* Na2TcO3 (space group C2/m, No. 12), without spin polarization: r2SCAN+rVV10 density ρ 4.99 g/cm³, cohesive energy per atom 4.65 eV/atom
* Li3Fe2V3O8 (space group P-1, No. 2): r2SCAN+U density ρ 4.57 g/cm³, decomposition energy ΔE_d (compound minus competing phases) 34 meV/atom
* Y2HgO2Cl4 (space group P21): r²SCAN density ρ 4.41 g/cm³, decomposition energy ΔE_d (compound minus competing phases) 33 meV/atom, cohesive energy per atom 4.70 eV/atom
* Mn6FeCo3 (space group P4/nmm, No. 129): r²SCAN density ρ 7.37 g/cm³, cohesive energy per atom 3.98 eV/atom, DOS at E_F 0.20 per eV per atom
* NaGdF4 (space group P3, No. 143): r²SCAN density ρ 5.68 g/cm³, decomposition energy ΔE_d (compound minus competing phases) -33 meV/atom, cohesive energy per atom 5.39 eV/atom
* Li2MgSiO4 (space group I-4, No. 82): r²SCAN density ρ 2.64 g/cm³, decomposition energy ΔE_d (compound minus competing phases) 23 meV/atom, cohesive energy per atom 5.39 eV/atom
* CrOsBr8 (space group C2): r2SCAN+rVV10 density ρ 5.27 g/cm³, cohesive energy per atom 2.93 eV/atom
* MgAs2O6 (space group P-31m, No. 162): r²SCAN density ρ 5.00 g/cm³, decomposition energy ΔE_d (compound minus competing phases) -49 meV/atom, cohesive energy per atom 4.49 eV/atom